Calculated properties

With r2SCAN meta-GGA, we obtain for F at the Σ9 (114)[1-10] symmetric tilt grain boundary in bcc Mo (most stable interstitial site, one solute atom per 0.84 nm²) (remark: this method missed its lab check) a segregation energy from a substitutional site in bulk Mo (negative if bound) of -2.78 eV.